Computed values

* As2O2Cl6 (P21/c): r²SCAN+D4 formation energy -0.82 eV per atom
* PaNiGa (F-43m): r2SCAN formation energy -0.47 eV per atom
* Bi4Se3S3 (Pmc21): r²SCAN+D4 atomic volume 26.8 Å3/atom
* yttrium iron boride (YFe2B2) (No. 139), double counting: fixed, kelvin: 600: PBEsol+DMFT at 600 K with a fixed double counting, paramagnetic DMFT-calculated electronic gap of the paramagnet 0.0 eV, effective mass enhancement from dynamical mean-field theory 2.0, DMFT-calculated electronic heat capacity coefficient per f.u. 34.0 mJ/(mol K²), largest dynamically screened local magnetic moment along a single axis in the paramagnetic phase (DMFT) 0.8 μB, largest equal-time local moment ⟨m_z²⟩^(1/2) from dynamical mean-field theory (DMFT) 1.89 μB